At the r²SCAN level, LaPt4Ga [Cmmm] shows a bulk elastic modulus of 173 GPa.
At the r2SCAN+U level, V2(SO4)3 [C2/c] shows a bulk elastic modulus of 78 GPa.
At the r2SCAN+U level, MnV3Sb2(PO4)6 [P1] shows a bulk elastic modulus of 55 GPa.
At the r²SCAN level, Ti3Rh2Pt [Cmmm] shows a bulk elastic modulus of 206 GPa.
According to r²SCAN, Sc4RhZn2Ga [R-3m] has a bulk elastic modulus of 97 GPa.
According to r²SCAN, LiNbO3-type lithium osmate [R3c] has a bulk elastic modulus of 172 GPa.
According to r²SCAN, Y3Ir2PdIn3 [P-62m] has a bulk elastic modulus of 111 GPa.
According to r²SCAN, AuAs [P42/mmc] has a bulk elastic modulus of 86 GPa.
At the r²SCAN level, YbAuSi [Imm2] shows a bulk elastic modulus of 95 GPa.
According to r²SCAN, PdAg2Al6 [Immm] has a bulk elastic modulus of 101 GPa.
According to r²SCAN, LaAl(BO3)2 [R-3] has a bulk elastic modulus of 164 GPa.
At the r²SCAN level, Ta5Pd2 [I4/mmm] shows a bulk elastic modulus of 210 GPa.
According to r2SCAN+rVV10, BaZrP2 [R-3m] has a bulk elastic modulus of 77 GPa.
According to r²SCAN, Pd6Zn2P [P-62m] has a bulk elastic modulus of 158 GPa.
According to r2SCAN+rVV10, BaLaNiS3 [Cmcm] has a bulk elastic modulus of 53 GPa.
According to r²SCAN, CaYPt4 [F-43m] has a bulk elastic modulus of 164 GPa.
According to r²SCAN, Sr3Mg7Ga4 [C2/m] has a bulk elastic modulus of 39 GPa.
At the r²SCAN level, K2BaNb2O7 [I4/mmm] shows a bulk elastic modulus of 106 GPa.
At the r²SCAN level, Sc2SiAs [Cmcm] shows a bulk elastic modulus of 95 GPa.
According to r²SCAN, CaZn11Al [C2/m] has a bulk elastic modulus of 82 GPa.
According to r2SCAN+rVV10, Sr3OTe2 [C2/c] has a bulk elastic modulus of 39 GPa.
At the r²SCAN level, CaUMo4O16 [P2/c] shows a bulk elastic modulus of 82 GPa.
According to r2SCAN+rVV10, Cs4PdP2S8 [P-1] has a bulk elastic modulus of 16 GPa.
At the r²SCAN level, Sr3PtO6 [R-3] shows a bulk elastic modulus of 96 GPa.